{"compound": "Ge2SSe", "space_group": "P21/m", "system": "sheet, 2 layers", "method": "HSE06@PBE", "E_vac − E_CBM [eV]": 3.34}
{"compound": "Ga₂NP", "space_group": "P3m1, No. 156", "system": "(11-20) facet, 5.3-Å-thick slab", "method": "GGA-PBEsol", "E_vac − E_CBM [eV]": 4.40}
{"compound": "diamond cubic Si", "space_group": "Fd-3m, No. 227", "system": "(001) facet, slab thickness 8.2 Å, H-passivated", "method": "r²SCAN", "E_vac − E_CBM [eV]": 3.60}
{"compound": "β-Li₂SO₄", "system": "(100) facet, 8.1-Å-thick slab", "method": "GGA-PBE", "E_vac − E_CBM [eV]": 1.52}
{"compound": "monoclinic HfO2", "space_group": "P21/c", "system": "(001) surface, 5.2 Å film", "expt.": "HfO2 (phase not stated): electron affinity = 2.5 eV", "method": "GGA-PBEsol", "E_vac − E_CBM [eV]": 2.89}
{"compound": "SnSeS", "system": "(110)-oriented film, ≈8-Å-thick layer, film plane {100} in the underlying cubic frame, outermost S exchanged for Te", "method": "GGA-PBEsol", "E_vac − E_CBM [eV]": 5.00}
{"compound": "wurtzite BeTe", "space_group": "P6₃mc, No. 186", "system": "(11-20) facet, 4.0-Å-thick slab", "method": "GGA-PBE", "E_vac − E_CBM [eV]": 3.03}
{"compound": "BiSbSe2Te", "space_group": "R-3m", "system": "sheet, 1 layer", "method": "PBEsol+D3", "E_vac − E_CBM [eV]": 4.80}
{"compound": "InGaAlP₃", "space_group": "P3m1, No. 156", "system": "(11-20) facet, 5.9-Å-thick slab", "method": "HSE06@PBE", "E_vac − E_CBM [eV]": 4.71}
{"compound": "ordered SnSe₀.₅S₁.₅", "space_group": "P-3m1, No. 164", "system": "2D sheet, 3 monolayers", "method": "PBE0@PBE", "E_vac − E_CBM [eV]": 4.71}
{"compound": "Cd5S3Se2", "space_group": "Cm", "system": "(010) surface, 4.3 Å film", "method": "GGA-PBE", "E_vac − E_CBM [eV]": 3.89}
{"compound": "ordered Si₀.₅Ge₀.₅", "space_group": "Iba2, No. 45", "system": "(100) facet, slab thickness 10.2 Å, H-passivated", "method": "GGA-PBEsol", "E_vac − E_CBM [eV]": 4.00}
{"compound": "Cs₃BrI₂", "space_group": "Cmmm, No. 65", "system": "(100) facet, 6.3-Å-thick slab", "method": "PW91", "E_vac − E_CBM [eV]": 1.58}
{"compound": "InP", "system": "(110)-oriented film, ~8 Å thick, outermost P replaced by N", "method": "GGA-PBE", "E_vac − E_CBM [eV]": 4.54}
{"compound": "InGa2AsSb2", "space_group": "P3m1", "system": "(11-20) surface, 8.8 Å film", "method": "r²SCAN+D4", "E_vac − E_CBM [eV]": 3.93}
{"compound": "Si₂Ge₂H", "system": "2D sheet", "method": "LDA", "E_vac − E_CBM [eV]": 3.27}
{"compound": "CdHfO₃", "space_group": "C2/m, No. 12", "system": "(001) facet, 21.2-Å-thick slab", "method": "GGA-PBE", "E_vac − E_CBM [eV]": 3.65}
{"compound": "GaSe", "system": "2D sheet", "method": "LAK", "E_vac − E_CBM [eV]": 3.55}
{"compound": "HfTiO4", "space_group": "P21/m", "system": "(010) surface, 7.3 Å film", "method": "GGA-PBEsol", "E_vac − E_CBM [eV]": 3.97}
{"compound": "chalcopyrite ZnSnP₂", "space_group": "I-42d, No. 122", "system": "(110) facet, 6.0-Å-thick slab", "expt.": "ZnSnP2 (chalcopyrite, I-42d): electron affinity = 4.25 eV", "method": "rev-vdW-DF2", "E_vac − E_CBM [eV]": 5.21}
{"compound": "1T-HfS2", "space_group": "P-3m1", "system": "sheet, 3 layers", "method": "PBE+D3(BJ)", "E_vac − E_CBM [eV]": 5.23}
{"compound": "ordered Ba₀.₅Sr₀.₅Cl₂", "space_group": "P4/mmm, No. 123", "system": "(101) facet, 12.3-Å-thick slab", "method": "GGA-PBEsol", "E_vac − E_CBM [eV]": 1.97}
{"compound": "Cs₂SnI₆ double perovskite", "system": "(111) facet, 7.0-Å-thick slab", "method": "PBE0@PBE", "E_vac − E_CBM [eV]": 4.68}
{"compound": "Zn₂SiO₄", "space_group": "Pbam, No. 55", "system": "(010) facet, 9.4-Å-thick slab", "method": "GGA-PBE", "E_vac − E_CBM [eV]": 3.64}
{"compound": "NbCoPb", "space_group": "F-43m, No. 216", "system": "(110) facet, 10.6-Å-thick slab", "method": "GGA-PBEsol", "E_vac − E_CBM [eV]": 4.30}
{"compound": "α-cristobalite SiO2", "space_group": "P41212", "system": "(001) surface, 8.9 Å film", "expt.": "SiO2 (phase not stated): electron affinity = 0.9 eV", "method": "LDA", "E_vac − E_CBM [eV]": 4.89}
{"compound": "alpha-Ge", "system": "(111) facet, slab thickness 16.6 Å, H-passivated", "method": "HSE", "E_vac − E_CBM [eV]": 3.90}
{"compound": "α-cristobalite-like CO2", "space_group": "P41212", "system": "(001) surface, 9.9 Å film", "method": "BLYP", "E_vac − E_CBM [eV]": 3.53}
{"compound": "AlN", "space_group": "Fm-3m", "system": "(110) surface, 15.7 Å film", "expt.": "AlN (P63mc): electron affinity = 1.9 eV", "method": "HSE", "E_vac − E_CBM [eV]": 2.96}
{"compound": "ordered AlSb₀.₅P₀.₅", "space_group": "R3m, No. 160", "system": "(11-20) facet, 8.2-Å-thick slab", "method": "PBE+D2", "E_vac − E_CBM [eV]": 4.25}
{"compound": "ordered ZnSe₀.₄Te₀.₆", "space_group": "R3m, No. 160", "system": "(11-20) facet, 4.2-Å-thick slab", "method": "GGA-PBE", "E_vac − E_CBM [eV]": 3.02}
{"compound": "InSbSeSTe", "system": "sheet", "method": "LDA", "remark": "doubtful", "E_vac − E_CBM [eV]": 5.33}